DFT results

## Ge4STe3 (space group Pm)
rev-vdW-DF2 results
formation energy: -0.14 eV atom⁻¹

## TaNi₆Al (space group #194)
GGA-PBE results
formation energy: -0.42 eV atom⁻¹